DFT results

- HgCrIrO6 [C2], 193Ir Mössbauer spectrum: r²SCAN quadrupole splitting (Ir) 1.38 mm/s, field gradient Vzz (Ir) 7.78 ×10²¹ V/m², field gradient's asymmetry (Ir) 0.98